First-principles data

Q: What does DFT (PBE) give for Rb3CsCl2Br2 [#139]?
A: The mass density is 3.046 g/cc, the average nearest-neighbor distance is 3.447 angstrom, the lattice parameter a is 6.952 angstrom, the lattice constant c is 13.98 angstrom, the mean separation ⟨d⟩ between cesium and its 6 closest neighbors is 3.515 angstrom and the mean separation ⟨d⟩ between rubidium and its 6 closest neighbors is 3.473 angstrom.

Task: estimate the DFT (PBEsol) result for Mg2Zn2Te3Se [R3m].
Answer: mass density 4.591 g/cc, average nearest-neighbor distance 2.618 angstrom, lattice parameter a 4.326 angstrom, lattice constant c 42.91 angstrom, mean separation ⟨d⟩ between selenium and its 4 closest neighbors 2.580 angstrom and mean separation ⟨d⟩ between tellurium and its 4 closest neighbors 2.693 angstrom